DFT results

When V_O near the a-HfO<sub>2</sub>/a-Al<sub>2</sub>O<sub>3</sub> interface (0.1 Å into the amorphous Al2O3 from interface 1, total charge 0, reaction: the O vacancy + H2 → 2 H on its cations) is calculated with HISS (remark: one path at one site in one model; more than one step, with one saddle converged; a lower spin state wasn't relaxed; not checked against measurements), the relative energy of the transition state (zero: separated neutral site and H<sub>2</sub> gas molecule) is 0.76 eV. When a regular Al-O bond near the interface of amorphous Al2O3 on β-Ga2O3(-201) (1.7 Å into the amorphous Al2O3 from interface 1, total charge 0, reaction: among the atoms of Al-O + H2, a step that breaks Al-O and forms Al-H) is calculated with r2SCAN (remark: one path at one site in one model; a more direct path may be much lower; an end point may not be fully relaxed; not checked against measurements), the relative energy of the transition state (zero: separated neutral site and H<sub>2</sub> gas molecule) is 2.56 eV. When oxygen vacancy (V_O) in the vicinity of the Al<sub>2</sub>O<sub>3</sub>/GaN(0001) interface (2.7 Å into the amorphous Al2O3 from interface 1, the Ga face, (0001), of GaN against Al2O3, total charge 0, reaction: the O vacancy + H2 → 2 H on its cations) is calculated with HSE06 (remark: one path at one site in one model; not checked against measurements), the relative energy of the transition state (zero: separated neutral site and H<sub>2</sub> gas molecule) is 1.02 eV and the final-state energy relative to the isolated neutral site and gas-phase H<sub>2</sub> is -0.66 eV. When a regular Si-O bond near the interface of amorphous SiO2 on amorphous InGaZnO4 (model 2) (0.8 Å into the amorphous SiO2 from interface 2, total charge 0, reaction: Si-O + H2 → Si-H + H-O) is calculated with RPBE (remark: one path at one site in one model; more than one step, with one saddle converged; no saddle lies above both ends; not checked against measurements), the relative energy of the transition state (zero: separated neutral site and H<sub>2</sub> gas molecule) is 1.57 eV. We ran HSE06 on an ordinary near-interface As–As bond in Al<sub>2</sub>O<sub>3</sub>/In<sub>0.5</sub>Ga<sub>0.5</sub>As(001) (As-terminated substrate) (1.2 Å into the In0.5Ga0.5As from interface 1, the upper As-terminated (001) face of In0.5Ga0.5As against Al2O3, total charge 0, reaction: among the atoms of As-As + H2, a step that breaks As-As and H-H and forms As-H and As-H) (remark: one path at one site in one model; a more direct path may be much lower; not checked against measurements) and found that its relative energy of the transition state (zero: separated neutral site and H<sub>2</sub> gas molecule) is 1.29 eV. We ran RPBE on a regular Al-O bond near the interface of amorphous Al2O3 on amorphous InGa3Zn2O8 (0.1 Å into the amorphous InGa3Zn2O8 from interface 1, total charge 0, reaction: among the atoms of Al-O + H2, a step that breaks In-O and H-H and forms In-H, Zn-O and O-H) (remark: one path at one site in one model; a more direct path may be much lower; not checked against measurements) and found that its relative energy of the transition state (zero: separated neutral site and H<sub>2</sub> gas molecule) is 2.74 eV. When V_O near the a-Al<sub>2</sub>O<sub>3</sub>/a-InGaZnO<sub>4</sub> interface (0.6 Å into the amorphous Al2O3 from interface 1, total charge 0, reaction: the O vacancy + H2 → 2 H on its cations) is calculated with HISS (remark: one path at one site in one model; an end point may not be fully relaxed; may include a change elsewhere in the stack; its electrons have left the vacancy; not checked against measurements), the relative energy of the transition state (zero: separated neutral site and H<sub>2</sub> gas molecule) is -0.01 eV and the final-state energy relative to the isolated neutral site and gas-phase H<sub>2</sub> is -0.89 eV. We ran RPBE on a regular Al–O bond near the a-Al<sub>2</sub>O<sub>3</sub>/bixbyite In<sub>2</sub>O<sub>3</sub>(001) interface (2.0 Å into the amorphous Al2O3 from interface 2, total charge 0, reaction: Al-O + H2 → Al-H + H-O) (remark: one path at one site in one model; may include a change elsewhere in the stack; an end point may not be fully relaxed; not checked against measurements) and found that its relative energy of the transition state (zero: separated neutral site and H<sub>2</sub> gas molecule) is 3.00 eV and its final-state energy relative to the isolated neutral site and gas-phase H<sub>2</sub> is 2.51 eV. When a regular Hf-O bond near the interface of amorphous HfO2 on amorphous In2O3 (1.5 Å into the amorphous HfO2 from interface 2, total charge 0, reaction: among the atoms of Hf-O + H2, a step that breaks In-O, In-O, In-O, In-O, In-O, O-Hf and H-H and forms In-O, In-O, In-O, In-O, In-O, In-O, In-O, O-H and O-H) is calculated with r2SCAN+rVV10 (remark: one path at one site in one model; a more direct path may be much lower; an end point may not be fully relaxed; may include a change elsewhere in the stack; more than one step, with one saddle converged; not checked against measurements), the relative energy of the transition state (zero: separated neutral site and H<sub>2</sub> gas molecule) is 1.44 eV. When regular Hf-O bond near the a-HfO<sub>2</sub>/a-In<sub>3</sub>GaZn<sub>2</sub>O<sub>8</sub> interface (1.7 Å into the amorphous HfO2 from interface 1, total charge 0, reaction: among the atoms of Hf-O + H2, a step that breaks Zn-O and H-H and forms In-H, Zn-O and O-H) is calculated with r2SCAN+rVV10 (remark: one path at one site in one model; a more direct path may be much lower; not checked against measurements), the relative energy of the transition state (zero: separated neutral site and H<sub>2</sub> gas molecule) is 0.46 eV.